Within PBE+D3(BJ), a two-dimensional structure of SnPtS4 (C2/m) (1-layer) is found to have an EA of 4.61 eV.
A sheet of Si3H (with F for the outermost H) was studied in hybrid DFT (HSE06), where its calculated bandgap energy equals 1.58 eV.
NiCu4 (0 0 1) (C2/m) (film thickness 16.3 Å) was studied in EAM (force field), where its γ_surf equals 2.28 J/m2.
Ta2AsP (Pc) was studied in PET-OMat-S (machine-learned potential), where its E_form equals -0.70 eV per atom.